First-principles data

* tetragonal Pd3V2 (I4/mmm), (110) surface plane, 7.6 Å film: r²SCAN (remark: doubtful) mean distance to the nearest neighbour 2.643 Å, distance between the film's outermost nuclei 5.899 Å, shortest distance between two atoms 2.613 Å
* tetragonal NiIrCaP2 (I-4m2), (100) surface plane, 7.9 Å film: r²SCAN mean distance to the nearest neighbour 2.395 Å, distance between the film's outermost nuclei 6.355 Å, shortest distance between two atoms 2.228 Å
* monoclinic In3Rh2La2 (C2/m), (100) surface plane, 4.7 Å film: r²SCAN mean distance to the nearest neighbour 2.527 Å, distance between the film's outermost nuclei 3.071 Å, shortest distance between two atoms 2.382 Å
* Ga3RhSc4, slab cut parallel to the (110) plane, about 9 Å thick, with In for the outermost Ga: GGA-PBEsol mean distance to the nearest neighbour 2.787 Å, height between the outermost atoms 7.895 Å, distance from a replaced site to the nearest atom of the rest of the film 2.905 Å
* RhPt2Zn, (100) film, about 8 Å thick ({110} on the underlying tetragonal axes), with Ni for the outermost Pt: GGA-PBEsol mean distance to the nearest neighbour 2.521 Å, height between the outermost atoms 5.553 Å, distance from a replaced site to the nearest atom of the rest of the film 2.463 Å
* tetragonal In5N2P2Sb (I-4m2), (100) surface plane, 5.9 Å film: GGA-PBEsol mean distance to the nearest neighbour 2.334 Å, distance between the film's outermost nuclei 5.194 Å, shortest distance between two atoms 2.140 Å
* orthorhombic RbFr4Br5 (Immm), (010) surface plane, 10.9 Å film: HSE mean distance to the nearest neighbour 3.637 Å, distance between the film's outermost nuclei 7.426 Å, shortest distance between two atoms 3.505 Å
* trigonal PoBiBr (P3m1), freestanding sheet, 3 layers: r²SCAN+D3(BJ) mean distance to the nearest neighbour 3.095 Å, height between the outermost atoms 16.96 Å, mean spacing of the layers 6.679 Å
* CuPd2V, slab cut parallel to the (110) plane, about 8 Å thick, with Ni for the outermost Cu: GGA-PBEsol mean distance to the nearest neighbour 2.574 Å, height between the outermost atoms 5.747 Å, distance from a replaced site to the nearest atom of the rest of the film 2.536 Å
* tetragonal MoV2 (I4/mmm), (110) surface plane, 12.8 Å film: r²SCAN mean distance to the nearest neighbour 2.555 Å, distance between the film's outermost nuclei 10.75 Å, shortest distance between two atoms 2.491 Å
* monoclinic AuFeSb4 (P2/m), (110) surface plane, 9.4 Å film: r²SCAN mean distance to the nearest neighbour 2.492 Å, distance between the film's outermost nuclei 7.183 Å, shortest distance between two atoms 2.394 Å
* orthorhombic In2Ag4Au5 (Pbam), (100) surface plane, 10.5 Å film: GGA-PBEsol mean distance to the nearest neighbour 2.793 Å, distance between the film's outermost nuclei 10.41 Å, shortest distance between two atoms 2.752 Å
* tistarite (titanium(III) oxide), (11-20) surface plane, 5.0 Å film: r²SCAN mean distance to the nearest neighbour 1.922 Å, distance between the film's outermost nuclei 4.203 Å, shortest distance between two atoms 1.839 Å
* hexagonal Sn3Pd2RuMg3 (P-62m), (10-10) surface plane, 6.6 Å film: r²SCAN mean distance to the nearest neighbour 2.715 Å, distance between the film's outermost nuclei 5.009 Å, shortest distance between two atoms 2.667 Å
* monoclinic SnZnCu2SeTe3 (Cm), (010) surface plane, 8.5 Å film: r²SCAN mean distance to the nearest neighbour 2.529 Å, distance between the film's outermost nuclei 7.088 Å, shortest distance between two atoms 2.394 Å
* tetragonal Zr2Sr2Sb2OF2 (I4/mmm), (100) surface plane, 4.3 Å film: r²SCAN mean distance to the nearest neighbour 2.432 Å, distance between the film's outermost nuclei 4.698 Å, shortest distance between two atoms 2.183 Å
* hexagonal PdScP (P-62m), (10-10) surface plane, 5.7 Å film: r²SCAN mean distance to the nearest neighbour 2.543 Å, distance between the film's outermost nuclei 4.340 Å, shortest distance between two atoms 2.499 Å
* triclinic RuMo2Te4 (P-1), (010) surface plane, 13.9 Å film: r²SCAN mean distance to the nearest neighbour 2.666 Å, distance between the film's outermost nuclei 12.51 Å, shortest distance between two atoms 2.603 Å
* iron, slab cut parallel to the (0001) plane, about 8 Å thick, with Ag for the outermost Fe: GGA-PBEsol (remark: doubtful) mean distance to the nearest neighbour 2.359 Å
* rhombohedral barium hexafluoronickelate(IV) (R-3m), (11-20) surface plane, 7.3 Å film: HSE mean distance to the nearest neighbour 1.887 Å, distance between the film's outermost nuclei 6.199 Å, shortest distance between two atoms 1.743 Å
* monoclinic IrFe2 (C2/m), (110) surface plane, 7.9 Å film: r²SCAN mean distance to the nearest neighbour 2.483 Å, distance between the film's outermost nuclei 7.213 Å, shortest distance between two atoms 2.407 Å
* cobalt diselenide, slab cut parallel to the (100) plane, about 9 Å thick, with Te for the outermost Se: GGA-PBEsol mean distance to the nearest neighbour 2.306 Å, height between the outermost atoms 7.891 Å, distance from a replaced site to the nearest atom of the rest of the film 2.452 Å
* monoclinic AuTlI6 (C2/m), (110) surface plane, 12.9 Å film: r²SCAN mean distance to the nearest neighbour 2.830 Å, distance between the film's outermost nuclei 12.58 Å, shortest distance between two atoms 2.571 Å
* TaVCrC2 (R3m), (11-20) surface, 4.5 Å film: GGA-PBEsol mean distance to the nearest neighbour 1.960 Å, distance between the film's outermost nuclei 3.062 Å, shortest distance between two atoms 1.843 Å